Computed values

Within HSE06 + Boltzmann transport with a constant mean free path, CrB-type YGe in Cmcm (r2SCAN structure, axes c < a < b) (remark: the same calculation in r2SCAN missed its lab check; so anisotropic that a polycrystal's value can lie far from the mean) is found to have an apparent charge-carrier density from the modulus of the mean Hall constant at 295 K of 2.37 ×10²² cm⁻³ and a μH(295 K) per nm of mean free path of 1.43 cm²/Vs.
PdGa in P213 (r2SCAN structure) was studied in LAK + Boltzmann transport with a constant mean free path (remark: the same calculation in r2SCAN missed its lab check), where its apparent charge-carrier density from the modulus of the mean Hall constant at 295 K equals 1.08 ×10²² cm⁻³ and its μH(295 K) per nm of mean free path equals 3.66 cm²/Vs.
La2Zn17 in R-3m (r2SCAN structure) was studied in HSE06 + Boltzmann transport with a constant mean free path (remark: the same calculation in r2SCAN missed its lab check), where its apparent charge-carrier density from the modulus of the mean Hall constant at 295 K equals 2.06 ×10²² cm⁻³ and its μH(295 K) per nm of mean free path equals 1.39 cm²/Vs.
Within LAK + Boltzmann transport with a constant mean free path, hexagonal LuNiP in #194 (r2SCAN-relaxed structure) (remark: the same calculation in r2SCAN missed its lab check) is found to have an apparent charge-carrier density from the modulus of the mean Hall constant at 295 K of 4.61 ×10²² cm⁻³ and a μH(295 K) per nm of mean free path of 0.836 cm²/Vs.
Heusler CuAuZn2 in #225 (r2SCAN-relaxed structure) was studied in HSE06 + Boltzmann transport with a constant mean free path (remark: the same calculation in r2SCAN missed its lab check; the lattice has imaginary phonons at 295 K in one or more functionals), where its apparent charge-carrier density from the modulus of the mean Hall constant at 295 K equals 12.2 ×10²² cm⁻³ and its μH(295 K) per nm of mean free path equals 0.634 cm²/Vs.
Within HSE06 + Boltzmann transport with a constant mean free path, orthorhombic HfOsSi in #46 (r2SCAN-optimized geometry with lattice parameters c < a < b) (remark: the same calculation in r2SCAN missed its lab check; so anisotropic that a polycrystal's value can lie far from the mean) is found to have an apparent charge-carrier density from the modulus of the mean Hall constant at 295 K of 1.22 ×10²² cm⁻³ and a μH(295 K) per nm of mean free path of 1.39 cm²/Vs.
Within LAK + Boltzmann transport with a constant mean free path, cubic Ca3Ir4Ge4 in #217 (r2SCAN-relaxed structure) (remark: the same calculation in r2SCAN missed its lab check) is found to have an apparent charge-carrier density from the modulus of the mean Hall constant at 295 K of 2.58 ×10²² cm⁻³ and a μH(295 K) per nm of mean free path of 0.800 cm²/Vs.
tetragonal PtTl2 in #140 (r2SCAN-relaxed structure) was studied in r2SCAN + Boltzmann transport with a constant mean free path (remark: this method missed its lab check), where its apparent charge-carrier density from the modulus of the mean Hall constant at 295 K equals 1.52 ×10²² cm⁻³ and its μH(295 K) per nm of mean free path equals 2.53 cm²/Vs.
hexagonal WC (r2SCAN-relaxed structure) was studied in LAK + Boltzmann transport with a constant mean free path (remark: the same calculation in r2SCAN missed its lab check), where its apparent charge-carrier density from the modulus of the mean Hall constant at 295 K equals 0.436 ×10²² cm⁻³ and its μH(295 K) per nm of mean free path equals 3.93 cm²/Vs.
hexagonal LaPdCd in #189 (r2SCAN-relaxed structure) was studied in HSE06 + Boltzmann transport with a constant mean free path (remark: the same calculation in r2SCAN missed its lab check), where its apparent charge-carrier density from the modulus of the mean Hall constant at 295 K equals 4.66 ×10²² cm⁻³ and its μH(295 K) per nm of mean free path equals 0.720 cm²/Vs.
Within LAK + Boltzmann transport with a constant mean free path, WPt2 in Immm (r2SCAN structure, axes a < b < c) (remark: the same calculation in r2SCAN missed its lab check; so anisotropic that a polycrystal's value can lie far from the mean) is found to have an apparent charge-carrier density from the modulus of the mean Hall constant at 295 K of 4.96 ×10²² cm⁻³ and a μH(295 K) per nm of mean free path of 1.39 cm²/Vs.
Within LAK + Boltzmann transport with a constant mean free path, filled beta-Mn-type Mo3Ni2N (r2SCAN-relaxed structure) (remark: the same calculation in r2SCAN missed its lab check; may not be converged) is found to have an apparent charge-carrier density from the modulus of the mean Hall constant at 295 K of 2.55 ×10²² cm⁻³ and a μH(295 K) per nm of mean free path of 0.571 cm²/Vs.
Within r2SCAN with spin–orbit coupling + Boltzmann transport with a constant mean free path, cubic Laves phase Al2Lu in #227 (r2SCAN-relaxed structure) (remark: the same calculation in r2SCAN missed its lab check) is found to have an apparent charge-carrier density from the modulus of the mean Hall constant at 295 K of 2.12 ×10²² cm⁻³ and a μH(295 K) per nm of mean free path of 2.06 cm²/Vs.
tetragonal HfCuSiAs in #129 (r2SCAN-relaxed structure) was studied in r2SCAN with spin–orbit coupling + Boltzmann transport with a constant mean free path (remark: the same calculation in r2SCAN missed its lab check; so anisotropic that a polycrystal's value can lie far from the mean), where its apparent charge-carrier density from the modulus of the mean Hall constant at 295 K equals 1.05 ×10²² cm⁻³ and its μH(295 K) per nm of mean free path equals 1.96 cm²/Vs.
Within r2SCAN with spin–orbit coupling + Boltzmann transport with a constant mean free path, tetragonal Nb2OsB2 in #128 (r2SCAN-relaxed structure) (remark: the same calculation in r2SCAN missed its lab check) is found to have an apparent charge-carrier density from the modulus of the mean Hall constant at 295 K of 5.65 ×10²² cm⁻³ and a μH(295 K) per nm of mean free path of 0.552 cm²/Vs.
rhombohedral Al5Mo in #167 (r2SCAN-relaxed structure) was studied in HSE06 + Boltzmann transport with a constant mean free path (remark: the same calculation in r2SCAN missed its lab check), where its apparent charge-carrier density from the modulus of the mean Hall constant at 295 K equals 1.50 ×10²² cm⁻³ and its μH(295 K) per nm of mean free path equals 1.90 cm²/Vs.